Calculated properties

| Crystal | Symmetry | Case | experiment | Method | Remark | Result |
|---|---|---|---|---|---|---|
| GdPd2Ga3 | P6/mmm | - | - | HSE | - | bulk modulus 118 GPa |
| In2Mg6Rh | P31m | - | - | rev-vdW-DF2 | doubtful | density of states within about 0.4 eV of the Fermi level 0.380 states/eV per atom |
| Ba3Cu4P4 | P-3m1 | boron substitutional on phosphorus (B_P) (3-fold site), substitution level 1/12 | - | GGA-PBEsol | - | substitution energy 3.75 eV |
| As2SSe2 | P-1 | neutral sulfur-on-arsenic antisite defect (S_As) (next to 3 Se), 50-atom supercell | undoped As2SSe2 (amorphous): optical gap 1.62 eV (298 K, glass; edge at 15% transmission, 0.178 cm thick (absorption about 8 cm-1), optical transmission) | HSE06+D3(BJ) | - | computed widest gap near the Fermi level 0.900 eV; computed gap between filled and empty levels 0.000 eV |
| Ge7Se3SnTe5 | Pm | neutral germanium-on-selenium antisite defect (Ge_Se) (site 1 of 3), 32-atom supercell | - | r²SCAN | - | mean outward shift of the defect site's first shell of neighbours -0.160 Å; largest shift of a host atom 0.604 Å |
| AuNb2Ru2 | P4/mbm | nickel substitutional on gold (Ni_Au), substitution level 1/6 | - | r²SCAN | - | density of states within about 0.4 eV of the Fermi level 0.615 states/eV per atom |
| AgS2 | Pa-3 | (001) surface, 9.2 Å film | - | LDA | - | density of states within about 0.2 eV of the Fermi level 0.577 states/eV per atom |
| Al4C8SbTi11 | Pm | closely spaced impurity pair | - | HSE | - | density of states within about 0.4 eV of the Fermi level 0.276 states/eV per atom |